First-principles data

cubic Y2O3 (Ia-3), Sc on Y's site, charge +1, spin 1/2, on the Y site with 6 O at a mean 2.28 Å, about C1 symmetry, nucleus: Y with 6 O at 2.16 to 2.64 Å, 2.64 Å from the atom with the most spin; PBEsol on HSE06 geometries (remark: the isotropic part lacks core polarization); isotropic ⁸⁹Y hyperfine coupling a: 5.68 MHz; axial ⁸⁹Y hyperfine coupling b (A∥ = a + 2b): -0.94 MHz